Computed values

With r2SCAN, we obtain for Y2CoIr4P3 (P-4m2, #115) a NN Ir–P separation of 2.27 Å, a NN Co–Ir separation of 2.39 Å and a NN Y–Ir separation of 3.07 Å. Calculations on LuRuAsO (P4/nmm) with r2SCAN yield a NN Lu–O separation of 2.23 Å and a NN Ru–As separation of 2.41 Å.